First-principles data

With r2SCAN meta-GGA, we obtain for the (110) surface of KNaSe (No. 216) (7.7 Å film) a VBM depth below vacuum of 4.05 eV. Calculations on the (001) surface of rock-salt CaSe (11.8 Å film) with GGA-PBE yield a VBM depth below vacuum of 4.82 eV.